Calculated properties

With r²SCANh, we obtain for PbF2 (lead(II) fluoride) (#194) a calculated smallest direct gap of 5.57 eV, a density of 9.17 g/cm3 and an E_compound − E_competing phases of 110 meV/atom. Experiment gives PbF2 (CaF2 type, Fm-3m) a band gap of 5.0 eV (approximate). Experiment gives PbF2 (phase not stated) a density of 8.24 g/cm³ (293 K, one of two values).
Calculations on MnB2O4 (#82) with r²SCAN+U+rVV10 yield a calculated smallest direct gap of 4.85 eV.
With r²SCAN+U, we obtain for KFeO2 (potassium ferrite) (#40) a calculated smallest direct gap of 3.42 eV.
With hybrid DFT (HSE06), we obtain for Li4UO5 (#87) a calculated smallest direct gap of 4.11 eV.
Calculations on Ra2AuBi (Fm-3m) with hybrid DFT (HSE06) yield a calculated smallest direct gap of 1.16 eV.
Calculations on Tl4CdTe3 (#45) with hybrid DFT (HSE06) yield a calculated smallest direct gap of 0.87 eV.
Calculations on Rb3TlF6 (I4/mmm) with PBE0 yield a calculated smallest direct gap of 6.64 eV, a density of 4.06 g/cm3 and an E_compound − E_competing phases of 86 meV/atom.
With hybrid DFT (HSE06), we obtain for NaH2Cl (#194) a calculated smallest direct gap of 6.48 eV.
With hybrid DFT (HSE06), we obtain for KMgAlF6 (F-43m) a calculated smallest direct gap of 9.85 eV.
With r²SCAN+U, we obtain for MnFe2TcO6 (#146) a calculated smallest direct gap of 1.68 eV.
With hybrid DFT (HSE06), we obtain for KNaSi2 (C2/c) a calculated smallest direct gap of 1.79 eV.
Calculations on BeMnCrO4 (#14) with r²SCAN+U yield a calculated smallest direct gap of 1.40 eV.